1. bare α-quartz SiO2(0001), closed by siloxane bridges, etch step (*O)4Si + HF(g) + HF(g) → (*O)3SiF + *OH + HF(g) (HF breaking the Si-O back bond, with a second HF as the proton's relay), lateral cell size: 1.44 nm²: HSE06-D3(BJ)//r2SCAN+rVV10 (remark: not checked against measurements; includes a rearrangement after desorption) desorption energy of the gaseous product -0.39 eV